Calculated properties

Pd diffusion along the coincidence interface of Ru(0001) with Ti-terminated TiN(111), matched at 16:13 surface cells, rotated by 13.9°, TiN strained by 0.3% and 0.3% by GGA-PBEsol (remark: the same calculation in r2SCAN missed its lab check; an idealized interface) -> migration energy of the Pd–vacancy pair on Ru sites along [2-1-10] 2.50 eV, migration energy of the Pd–vacancy pair on Ru sites along [01-10] 2.50 eV